RPBE on rescaled r²SCAN geometries predicts that a free-standing 0.48 nm thick (0001) film of MoP (P-6m2) (3 atomic layers, both faces P-terminated) (remark: a lower magnetic state may have been missed) has a density of states at the Fermi level of 1.23 states/(eV atom).
r²SCAN on PBEsol geometries gives randomly placed Cl atoms on Ru sites in RuAl (Pm-3m) (2.8 per 100 lattice sites, or 6% of the Ru sites) a density of states at the Fermi level of 0.68 states/(eV atom).
PBEsol + non-self-consistent spin-orbit coupling on rescaled r²SCAN geometries predicts that an isolated [001] wire in vacuum, 0.62 nm in diameter, of rhodium monosilicide (RhSi) (Pnma) (modeled as a periodic Rh7Si7 cell of 14 atoms) has a density of states at the Fermi level of 0.206 states/(eV atom).
LDA on PBEsol geometries gives randomly placed interstitial H atoms in Al3Sc (Pm-3m) (5.8 per 100 lattice sites, begun on the site that a DFT search chose) (remark: the interstitials may not be on their most stable site) a density of states at the Fermi level of 0.34 states/(eV atom).
DFT (PBEsol) gives Co randomly substituted for Al in cobalt monoaluminide (CoAl) (Pm-3m) (defect site fraction 6.1/100 overall, 12% on Al sites, spin-polarized with FM initial guess) a density of states at the Fermi level of 0.73 states/(eV atom).
PBEsol on rescaled r²SCAN geometries gives a freestanding 1.1-nm-thick (111)-oriented thin film of elemental rhodium (Rh) (Fm-3m) (slab of 5 atomic layers, ordered N adlayer (8 atoms/nm²) on the top surface) (remark: functionals differ widely on its moments) a density of states at the Fermi energy per conductor atom of 1.45 states/(eV atom).
r2SCAN meta-GGA predicts that an isolated [2-1-10] wire in vacuum, 0.63 nm in diameter, of osmium (Os) (P63/mmc) (6 atoms in one repeat length) (remark: its moments are unsure; another spin state competes) has a density of states at the Fermi level of 1.01 states/(eV atom).
r2SCAN meta-GGA gives a freestanding 1.24-nm-thick (110)-oriented thin film of cobalt monosilicide (CoSi) (P213) (24 atomic layers thick, Si termination on both surfaces, each cut 0.58 Å above the underlying Co/Si plane) (remark: magnetic here, unlike the bulk, perhaps spuriously; functionals differ widely on its moments) a density of states at the Fermi level of 0.292 states/(eV atom).